Computed values

Compound  Space group  System  Theory  Remark  Work function [eV]  lab value
Ni2GaSb  Pmn21  (100) surface, 5.5 Å film  PBE  -  4.52  -
Zn2Mg3O5(100) slab  #12  4.3 Å thick layer  PBEsol  -  5.24  -
B1 MnO(001) slab  -  4.3 Å thick layer  optB88-vdW  not the ground state  2.92  -
orthorhombic Ni2Ge(001) slab  -  3.6 Å thick layer  PBE  -  4.47  -
GaInSe3  -  lead replacing indium in a sheet, 25% Pb-doped  PBE  doubtful  5.48  -
alpha-Ti(11-20) slab  -  10.3 Å thick layer  PBE  -  3.20  Ti (P63/mmc): work function 4.16 eV (mean of literature values)
Pb2W(0001) slab  #180  10.1 Å thick layer  PBEsol  -  4.26  -
Ni  Fm-3m  (001) surface, 5.2 Å film  PBE  -  4.77  work function 5.22 eV ((001) face)
rutile VO2(100) slab  #136  4.6 Å thick layer  PBE  -  5.53  VO2 (P21/c): work function 4.81 eV
orthorhombic PdGe(010) slab  -  3.6 Å thick layer  PBEsol  -  4.80  -
β-Co(001) slab  -  13.9 Å thick layer  PBEsol  -  4.78  Co (fcc, Fm-3m): work function 5 eV
NiMnSeTe(11-20) slab  #156  3.9 Å thick layer  r2SCAN  doubtful  4.99  -
Co2HfSi2  I4/mmm  (100) surface, 9.3 Å film  PBE  -  4.57  -
PbGaIr2(11-20) slab  #187  7.9 Å thick layer  PW91  -  4.82  -
FeB-type TiSi(100) slab  #62  12.8 Å thick layer  PBEsol  -  2.66  -
TiMo3C2N2  P-3m1  (11-20) surface, 4.3 Å film  LDA  -  4.20  -
NiCoFe2(100) slab  #119  7.0 Å thick layer  PBE  -  4.40  -
NiCoPtAl3  P4mm  (110) surface, 6.1 Å film  PBE  -  4.82  -
Ni3FeB2(110) slab  #42  5.4 Å thick layer  LDA  not the ground state  4.82  -
HfSSe  -  iodine replacing sulfur in a sheet, 14.3% I-doped  HSE06  doubtful: differences from other cells or methods may come from unequal k-meshes, smearings or other settings  4.60  -
MoB2  P63/mmc  (10-10) surface, 7.6 Å film  LDA  -  4.83  -
W  -  (111) film, about 7 Å thick, with Au for the outermost W  optB86b-vdW  -  5.05  -
Al3Co  Pm-3m  (111) surface, 8.6 Å film  LDA  -  4.45  -
GeTiO3  -  antimony replacing germanium in a sheet, 25% Sb-doped  LDA  doubtful  3.53  -
CSi2  Imma  (110) surface, 3.8 Å film  PBEsol  -  4.78  -
hcp Ir  P63/mmc  (11-20) surface, 5.5 Å film  PBE  -  4.94  Ir (Fm-3m): work function 5.27 eV (thermionic)
CoAuCuIn  F-43m  (110) surface, 4.3 Å film  LDA  -  4.78  -
NbZrCN(110) slab  #123  6.9 Å thick layer  PBE  -  2.94  -
orthorhombic NiGe(100) slab  -  10.8 Å thick layer  PBE  -  4.63  -
TaHfSe4  #12  2D sheet, 1-layer  PBE+D3(BJ)  -  4.79  -
Rh3Si2(0001) slab  #164  20.2 Å thick layer  revPBE  -  4.37  -
L12 Pd3Au  Pm-3m  (111) surface, 6.8 Å film  PBEsol  -  5.49  -